DFT results

CCHCHCHC adsorbed on O-precovered Ru(0001) with 9.8 O atoms per nm², surface cell area 1.02 nm² / rev-vdW-DF2 / nearest surface Ru distance from adsorbate C 1.98 Å / d_max(C-C) within the adsorbate 1.41 Å / d_max(C-H) within the adsorbate 1.10 Å